α-Al₂O₃ (space group R3̄c, rhombohedral), Al-site Ta, charge -1, spin 3/2, about C3 symmetry, nucleus: O with 4 Al at 1.85 to 2.00 Å, 3.23 Å from the atom with the most spin, mean of 3 alike / HSE06 / isotropic ¹⁷O HFCC: -1.90 MHz / A_dip(¹⁷O) (A∥ = A_iso + 2A_dip): -0.51 MHz / ¹⁷O NQCC: 2.29 MHz / EFG asymmetry parameter η: 0.47 / Voronoi spin population of the atom: 0.016 electrons / s-orbital spin population in the atom's PAW sphere: 0.001 electrons
CH₃CCHC(CH₃)O* → CH₃C(O)CHCCH₂* + H* on η2-CuAl(001) (Al/Cu-terminated, axis convention b < c < a) / optB88-vdW//rev-vdW-DF2 (remark: the same calculation in rev-vdW-DF2 missed its lab check) / ETS − EIS, with the adsorbed reactant as initial state: 0.56 eV
ordered Mg₀.₁₂₅Zn₀.₈₇₅Se (space group F4̄3m, cubic), Na at an interstitial site, an ordered alloy / r²SCAN with HSE06 band edges (remark: a lower state may be missing) / highest stable charge state: 1 e / lower limit of the stable charge states: 0.00 e
α-cristobalite SiO2(101) with 4.9 single silanols per nm², band of the O-H stretch of hydrogen-bonded OH bonded to Si (the higher in wavenumber of 2 such; one mode per cell) at the reacting site after the step O-H* + RuCpEt(CO)2 → O-Ru(C5H5)(CO)2* + C2H6, 1.6 nm² cell / rev-vdW-DF2 (remark: not checked against measurements; the product may have lower forms) / infrared intensity per cell for polarization perpendicular to the surface: 5.1 km/mol
cubic BN, complex formed by N-site C and B-site Mg, in its lowest form at each charge / HSE06 (remark: not checked against measurements) / CTL (0/-1) referenced to the valence band edge, cell volume changed hydrostatically by -1.5%: 1.660 eV / CTL (0/-1) referenced to the valence band edge, cell volume changed hydrostatically by +1.5%: 1.593 eV / (0/-1) transition level above the valence band maximum under +2% biaxial (001) in-plane strain, for the lowest-energy orientation: 1.400 eV / (0/-1) charge transition level above the VBM at -1% strain under uniaxial stress along [110], most favorable defect orientation: 1.610 eV / (0/-1) charge transition level above the VBM at +1% strain under uniaxial stress along [110], most favorable defect orientation: 1.569 eV
the reaction Zr(N(CH3)2)2(Cp)* → Zr(N(CH3)2)(Cp)* + N(CH3)2* on Al-terminated D023-ZrAl3(110) / harmonic transition-state theory on RPBE//rev-vdW-DF2 / log₁₀ of the forward rate constant kf (s⁻¹) at 200 °C: 7.1 / log₁₀ of the forward rate constant kf (s⁻¹) at 300 °C: 8.3 / log₁₀ of the forward rate constant kf (s⁻¹) at 400 °C: 9.1 / base-10 logarithm of the per-site reverse rate constant in s⁻¹ at 300 °C and unit coverages: -1.6
bixbyite In₂O₃, complex formed by In-site Zn and a vacant In site, on the In site with 6 O neighbours at a mean 2.18 Å and the In site with 6 O neighbours at a mean 2.19 Å, net spin 2 μB at charge 0 and 1 μB at charge -1 / HSE06 / total mass-weighted distortion ΔQ (0/-1): 4.48 amu^½ Å / largest atomic displacement between the 0 and -1 charge states: 0.55 Å
wurtzite AlN (space group P63mc), Ga on Al's site next to O on N's site, charge 0, spin 1/2, about Cs symmetry, nucleus: Al with 4 N at 1.87 to 1.90 Å, 3.09 Å from the atom with the most spin, mean of 2 alike / HSE06 (remark: this charge is never the stable one; the isotropic part lacks core polarization) / ²⁷Al principal hyperfine constant Aii (smallest in magnitude): 17.4 MHz / ²⁷Al principal hyperfine constant Aii (middle in magnitude): 17.7 MHz / largest-magnitude principal component of A(²⁷Al): 20.5 MHz
amorphous Ga-Zn mixed oxide with a molar Ga-to-Zn ratio of 1:1, O atom (bonded to 1 Ga and 3 Zn; 2.72 Å from the defect) at an O vacancy holding two H (charge 0; as two H on metals; the missing O was bonded to 2 Ga and 1 Zn; nearest metals Ga at 1.7 Å, Ga at 2.0 Å, Zn at 2.4 Å, Zn at 3.0 Å and Zn at 3.3 Å) / r²SCAN (remark: such values missed their lab check; a learned potential made the glass) / C_Q(¹⁷O): 2.44 MHz / EFG asymmetry parameter η: 0.75
the reaction H2O2* → OOH* + H* on Rh(111) precovered with 9.9 CO per nm², 1.01 nm² cell / rev-vdW-DF2 (remark: this method missed its lab check on clean surfaces' barriers; an adsorbed state may be short-lived) / reverse Ea relative to isolated adsorbed products: 0.55 eV
[Zn(C₆H₁₂NO₄)(H₂O)₂]+ in water, distorted octahedral, singlet, ligand bound by 2 alcohol OH, 1 amine N and 1 carboxyl O, protonated at coordinated alcohol O ×2; ligand, in any protonation state: bicinate / B3LYP-D4/C-PCM with no outer waters / Zn–O coordination distance for the bound carboxyl group: 2.047 Å / Zn–N coordination bond length for the ligand's amine group: 2.166 Å / bond length from Zn to the ligand's alcohol OH: 2.186 Å / minimum Zn–O(H2O) bond distance: 2.087 Å / longest Zn–OH2 bond length: 2.153 Å
monoclinic ZrO₂, Zr-site Ag / r²SCAN with HSE06 band edges (remark: less sure for a partly filled d or f shell; the host's gap may be too narrow) / (-/+) level relative to the valence band maximum: 1.24 eV / (-/+) level's depth below the conduction band minimum: 3.97 eV
Ge-centred dangling bond with Si₂Ge back-bonds near the SiO₂/Si₀.₅Ge₀.₅(001) interface with Si₀.₅Ge₀.₅ at its own relaxed lattice constant, 0.5 Å into the Si0.5Ge0.5 from interface 2, total charge 0, reaction: Ge-H + H2O → Ge-OH + H2 / r²SCAN (remark: one path at one site in one model; not checked against measurements) / initial-state energy relative to the isolated neutral passivated site and gas-phase H₂O: -0.29 eV / transition-state energy relative to the isolated neutral passivated site and gas-phase H₂O: 1.89 eV
Si-O bond of Si(OH)₃-OC(O)CH₃ (model cluster of deposited SiO₂) cleaved in water by H₃PO₄, 3 further explicit waters, etchant at 1 mol/L, associative path / r²SCAN-D4/SMD//B3LYP-D4 (remark: this method missed its lab check) / ΔG‡ at 25 °C (maximum rise in G from the reactants or any prior minimum): 29.1 kJ mol⁻¹ / log10 of the per-bond transition state theory rate in s⁻¹ at 25 °C in 1 M etchant: 7.7
tungsten silicide W₅Si₃ (space group I4/mcm, tetragonal), W5Si3-type structure, in tension along [001], other stresses relaxed / r²SCAN / transverse strain perpendicular to the loading direction and to [100] at 1% tensile strain: -0.2 % / transverse strain perpendicular to the loading direction and to [100] at 2.5% tensile strain: -0.6 % / transverse strain perpendicular to the loading direction and to [100] at 5% tensile strain: -1.2 %
ordered Mg₀.₂₅Zn₀.₇₅Se (space group P4̄3m, cubic), Mg-site Pt, an ordered alloy / r²SCAN (remark: the spin is unsure) / number of unpaired electrons per defect of charge 0: 2 / number of unpaired electrons per defect of charge -1: 1 / number of unpaired electrons per defect of charge -2: 0.0 / Pt site-projected magnetic moment inside the PAW augmentation sphere, defect charge 0: 0.96 Bohr magnetons / Pt site-projected magnetic moment inside the PAW augmentation sphere, defect charge -1: 0.56 Bohr magnetons